{"compound": "CaAgZn", "space_group": "C2/m", "method": "r2SCAN meta-GGA", "ρ [g/cm³]": 5.41, "energy relative to competing phases [meV per atom]": 3, "E_coh per atom [eV per atom]": 2.44, "density of states at the Fermi level [per eV per atom]": 0.54}
{"compound": "monoclinic Lu₅Te₇", "space_group": "C2/m, no. 12", "method": "r2SCAN meta-GGA", "ρ [g/cm³]": 8.02, "energy relative to competing phases [meV per atom]": 66, "E_coh per atom [eV per atom]": 4.59, "density of states at the Fermi level [per eV per atom]": 0.25}
{"compound": "Zn3Al2S6", "space_group": "R3", "method": "r2SCAN meta-GGA", "ρ [g/cm³]": 3.22, "energy relative to competing phases [meV per atom]": 25, "E_coh per atom [eV per atom]": 3.76}
{"compound": "PdAuIn2", "space_group": "P-3m1", "method": "r2SCAN meta-GGA", "ρ [g/cm³]": 10.40, "energy relative to competing phases [meV per atom]": 13, "E_coh per atom [eV per atom]": 3.48, "density of states at the Fermi level [per eV per atom]": 0.39}
{"compound": "tetragonal InNaTe₂", "space_group": "I4/mcm, no. 140", "method": "r2SCAN meta-GGA", "ρ [g/cm³]": 5.14, "energy relative to competing phases [meV per atom]": 9, "E_coh per atom [eV per atom]": 2.75}
{"compound": "tetragonal ordered Ta₂Se₀.₅S₀.₅", "space_group": "P4/nmm, no. 129", "method": "rev-vdW-DF2", "ρ [g/cm³]": 12.90, "energy relative to competing phases [meV per atom]": 25, "density of states at the Fermi level [per eV per atom]": 0.61}
{"compound": "cubic MoLiRb₂Cl₆", "space_group": "Fm3̄m, no. 225", "method": "r2SCAN+U+rVV10", "ρ [g/cm³]": 3.25, "energy relative to competing phases [meV per atom]": -20}
{"compound": "cubic RhSrAs", "space_group": "P2₁3, no. 198", "method": "r2SCAN meta-GGA", "ρ [g/cm³]": 6.34, "energy relative to competing phases [meV per atom]": -48, "E_coh per atom [eV per atom]": 4.37, "density of states at the Fermi level [per eV per atom]": 0.23}